## HfS2 (P-3m1) with Nb on 4.17% of the Hf sites (6.2×10²⁰ cm⁻³), bulk layered crystal, periodic array of neutral dopants, at the undoped r2SCAN+rVV10 lattice, site symmetry 2/m, no spin-orbit coupling
TASK on r²SCAN+rVV10 geometries results
remark: not checked against measurements; another form is close in energy, and other methods may prefer it
theoretical Ē(lowest majority-spin Nb d gap level) − E$_{VBM}$: 1.00 eV
theoretical bottom of the lowest majority-spin Nb d level in the gap (above the valence band edge): 0.95 eV
theoretical upper bound of the lowest majority-spin Nb d level within the band gap, measured from the VBM: 1.03 eV
occupancy of the lowest-energy majority-spin Nb d level within the gap: 100 %
share on Nb of the lowest majority-spin Nb d level in the gap: 62 %